Simulation summary

Calculations on the ordered Ge₀.₅Si₂.₅C(112̄0) surface (space group P3m1) (film 6.7 angstroms in thickness) with PET-OMAD-S (machine-learned potential) yield a surface energy γ of 0.76 J m⁻².

Calculations on the CePdIn₄(110) surface (space group Cmcm) (film 4.4 angstroms in thickness) with GGA-PBEsol yield a surface energy γ of 1.01 J m⁻².

Calculations on the Hf₂TiGa₂(100) surface (space group P4/mbm) (film 3.5 angstroms in thickness) with HSE (remark: doubtful: it includes the strain energy of another functional's geometry) yield a surface energy γ of 2.23 J m⁻².

Calculations on the (110) surface of BaAu2Si (space group I41/amd) (5.6 Å film) with DFT-LDA (remark: doubtful: it includes the strain energy of another functional's geometry) yield a surface energy γ of 0.82 J m⁻².

Calculations on the TaSi(001) surface (space group P2₁3) (film 7.5 angstroms in thickness) with GGA-PBEsol yield a surface energy γ of 2.45 J m⁻².

Calculations on the Ga₃Al₂N₂P₃(100) surface (space group I4̄m2) (film 3.6 angstroms in thickness) with GGA-PBEsol (remark: doubtful: the cells may differ in a second way, such as a distortion that only some of them made, so their differences needn't come from the stated change) yield a surface energy γ of 0.72 J m⁻².

With r2SCAN+SOC, we obtain for the HfAgCuIn(110) surface (space group F4̄3m) (film 9.2 angstroms in thickness) (remark: doubtful: it includes the strain energy of another functional's geometry) a surface energy γ of 1.36 J m⁻².

With HSE, we obtain for the V₂MoMn(110) surface (space group F4̄3m) (film 4.2 angstroms in thickness) (remark: doubtful: it includes the strain energy of another functional's geometry) a surface energy γ of 3.06 J m⁻².

Calculations on the (0001) surface of MoGe2 (space group P6222) (9.0 Å film) with PET-OMat-S (machine-learned potential) yield a surface energy γ of 1.14 J m⁻².

With HSEsol+SOC, we obtain for the CsHIF₇(010) surface (space group P1̄) (film 15.5 angstroms in thickness) (remark: doubtful: it includes the strain energy of another functional's geometry) a surface energy γ of 0.13 J m⁻².

Calculations on the MgTi₂Nb(110) surface (space group P4/mmm) (film 11.7 angstroms in thickness) with GGA-PBEsol yield a surface energy γ of 1.82 J m⁻².

With r²SCAN, we obtain for the NaH(001) surface (space group Fm3̄m) (film 11.9 angstroms in thickness) a surface energy γ of 0.26 J m⁻².

With PET-MAD-S 1.6 (machine-learned potential), we obtain for the VMo₄(001) surface (space group C2/m) (film 8.0 angstroms in thickness) a surface energy γ of 3.42 J m⁻².

With r2SCAN+rVV10, we obtain for the Ir₂Pt(010) surface (space group Cmcm) (film 11.6 angstroms in thickness) a surface energy γ of 2.80 J m⁻².

With DFT-LDA, we obtain for the ScBi₃O₆(010) surface (space group P2₁/c) (film 6.2 angstroms in thickness) (remark: doubtful: it includes the strain energy of another functional's geometry) a surface energy γ of 0.72 J m⁻².

With HSE, we obtain for the Sc₂SiSe(110) surface (space group Cmcm) (film 7.6 angstroms in thickness) (remark: doubtful: it includes the strain energy of another functional's geometry) a surface energy γ of 1.56 J m⁻².

With MACE-MPA-0 (machine-learned potential), we obtain for the MgLa₂(001) surface (space group Cmcm) (film 11.4 angstroms in thickness) (remark: doubtful: the cells may differ in a second way, such as a distortion that only some of them made, so their differences needn't come from the stated change) a surface energy γ of 0.64 J m⁻².

With HSE, we obtain for the TaCo(110) surface (space group Cmcm) (film 8.5 angstroms in thickness) (remark: doubtful: it includes the strain energy of another functional's geometry) a surface energy γ of 2.83 J m⁻².

With r²SCAN, we obtain for the (010) surface of Ag2SiTe3 (space group Cmc21) (7.6 Å film) a surface energy γ of 0.17 J m⁻².

Calculations on the Zr₂CoS₄(010) surface (space group Cm) (film 3.6 angstroms in thickness) with HSE (remark: doubtful: it includes the strain energy of another functional's geometry) yield a surface energy γ of 0.60 J m⁻².

When Ta (phase not stated) is measured, the mean surface energy is 2.5 J/m² (at melting point). With HSE, we obtain for the Ta(0001) surface (space group P6₃/mmc) (film 9.3 angstroms in thickness) (remark: doubtful: it includes the strain energy of another functional's geometry) a surface energy γ of 3.78 J m⁻².

Calculations on the Mn(010) surface (space group Cmcm) (film 13.7 angstroms in thickness) with PET-MAD-S 1.6 (machine-learned potential) yield a surface energy γ of 3.44 J m⁻².

Calculations on the Ni₄ZnO₅(100) surface (space group C2/m) (film 12.8 angstroms in thickness) with GGA-PBEsol (remark: not the ground state; doubtful) yield a surface energy γ of 0.27 J m⁻².

Calculations on the (110) surface of HgS (space group P42/mnm) (12.7 Å film) with PET-OMAD-S (machine-learned potential) yield a surface energy γ of 0.23 J m⁻².